Computed values

1. Ge2PBr, two-dimensional structure, +2% biaxial strain in its plane: r2SCAN ionization potential 5.66 eV
2. WSSe, two-dimensional structure, -1% biaxial strain in its plane: PBEsol ionization potential 5.33 eV
3. GeBiSbTe4, sheet, +4% uniaxial strain in its plane, at right angles to a shortest lattice vector, other dimensions held: PBE ionization potential 5.08 eV
4. ordered W0.5Mo0.5O3, two-dimensional structure, +1.5% uniaxial strain along a shortest lattice vector, other dimensions held: PBEsol+U (remark: doubtful) ionization potential 8.17 eV
5. Sb2Se2Te, two-dimensional structure, -1.6% biaxial strain in its plane: HSE06@PBE (remark: doubtful) ionization potential 5.23 eV
6. ordered Hf0.5Ti0.5SSe, two-dimensional structure, +0.8% biaxial strain in its plane: optB86b-vdW ionization potential 5.81 eV
7. PbO, two-dimensional structure: PBE ionization potential 4.51 eV
8. MoSTe, two-dimensional structure: HSE06@PBE (remark: doubtful) ionization potential 6.02 eV
9. SnGeSb4Te8, sheet, +1.6% uniaxial strain in its plane, at right angles to a shortest lattice vector, other dimensions held: PBE+D3(BJ) (remark: doubtful: the k-points may have missed a band edge, or a crossing of bands) ionization potential 4.90 eV
10. ordered GeS0.5Se0.5, two-dimensional structure, +1% biaxial strain in its plane: r2SCAN (remark: doubtful: it relaxed to a cell whose proportions differ from the given one's by over 8%) ionization potential 5.31 eV
11. BAs, sheet: PBE ionization potential 4.88 eV
12. ordered AsSeBr0.25Cl0.25I0.5, two-dimensional structure, +0.75% uniaxial strain along a shortest lattice vector: HSEsol ionization potential 5.89 eV
13. In6Se5S, two-dimensional structure, +2.4% biaxial strain in its plane: revPBE (remark: doubtful) ionization potential 5.83 eV
14. InTe, two-dimensional structure, on the lattice of InSe: PBE+D4 ionization potential 4.92 eV
15. CdF2, two-dimensional structure: HSE06 ionization potential 10.23 eV
16. In3Al2GaSe6, two-dimensional structure, +2.25% uniaxial strain along a shortest lattice vector: r2SCAN (remark: doubtful) ionization potential 6.42 eV
17. AgBiCl4, two-dimensional structure: HSE06@PBE ionization potential 7.38 eV
18. ordered Zr0.5Ti0.5SnS4, two-dimensional structure: PBE ionization potential 6.47 eV
19. W2Se3Te, sheet: rSCAN (remark: doubtful) ionization potential 5.43 eV
20. ordered InSe0.5S0.5, two-dimensional structure: PBE (remark: doubtful) ionization potential 6.24 eV
21. GeTe, two-dimensional structure: PBE+SOC ionization potential 4.19 eV
22. Sb2Te3, two-dimensional structure, -0.5% biaxial strain in its plane: PBE+D3(BJ) ionization potential 4.81 eV
23. ZrPb3S8, two-dimensional structure: PBE+rVV10L ionization potential 6.62 eV
24. Ga2SeS, sheet: PBEsol (remark: doubtful) ionization potential 6.15 eV
25. BiSbTe3, sheet: HSE06@PBE ionization potential 5.45 eV
26. WS2, two-dimensional structure, on the lattice of WSe2: HSEsol ionization potential 5.93 eV
27. GeSe, two-dimensional structure, +6% biaxial strain in its plane: PBE ionization potential 5.25 eV
28. PbSnO2, two-dimensional structure, +1.5% uniaxial strain along a shortest lattice vector, other dimensions held: revPBE (remark: doubtful) ionization potential 5.33 eV
29. CdI2, two-dimensional structure, -2% biaxial strain in its plane: PW91 ionization potential 6.30 eV
30. GaTe, two-dimensional structure, +1.5% uniaxial strain along a shortest lattice vector, other dimensions held: rSCAN ionization potential 5.57 eV
31. ordered MoS1.5Se0.5, two-dimensional structure, +2.4% biaxial strain in its plane: HSE06@PBE (remark: doubtful) ionization potential 5.99 eV
32. TiS2, two-dimensional structure, on the lattice of HfS2: PBE ionization potential 6.32 eV